First-principles data

Within r2SCAN+rVV10, the band of the bend of OH bonded to Si (mixed with the torsion of OH bonded to Si; symmetric N-C stretch of CH3 bonded to N; the 3rd highest in wavenumber of 3 such; one mode per cell) at the reacting site after the step O-H* + SiMe2(NMe2)2 → O-SiMe(NMe2)2* + CH4 on amorphous SiO2 with 4.1 OH per nm² (1.5 nm² cell) (remark: one small patch, and a learned potential made the glass; the product may have lower forms) is found to have a share of the assigned vibration in the band of 37 %.
Within r2SCAN meta-GGA, an added hydrogen atom in amorphous W₃₆Si₁₄N₅₀ (in one cell, at the highest saddle of the easiest endless path, with nearby atoms W 1.68, N 1.89, N 2.15 Å away) (remark: a learned potential made the glass) is found to have a Bader charge on H of -0.25 e, an approximate volume change per added H atom of 3.4 Å³, a change in the cell's magnetic moment on adding H of 0.07 Bohr magnetons and a largest displacement of any host atom (here N) of 0.28 angstrom.
Within DFT (PBEsol), 7 atomic layers of Ta-terminated rocksalt TaN(111) sandwiched between C40 NbSi₂(0001) electrodes (stacking sequence from the bottom, 3:7:3 surface-cell match, coherency strain at most 0.6%, relative azimuthal rotation of close-packed rows between neighbours 17° then 17°) (remark: the same calculation in r2SCAN missed its lab check; an idealized interface) is found to have a lower-interface work of adhesion, NbSi₂/TaN of 4.86 J/m^2.
The etch step *TiF3 + HF(g) → *TiF3-F + H (on 1 OH) (HF splitting its H-F bond; once the site has reacted with 3 HF) on pristine anatase TiO₂(001) (in-plane supercell area: 1.28 nm2) was studied in ωB97M-V//r2SCAN+rVV10 (remark: not checked against measurements; the surface is metastable, as it has a lower form), where its adsorption energy before reaction (negative if bound) equals -0.65 eV and its reaction energy from the separated reactants to the product equals -0.69 eV.